Computed values

monoclinic InSe by the RPA on a reaction (on r2SCAN's orbitals) -> ΔE (RPA) for Se(s) loss 1.22 eV per Se atom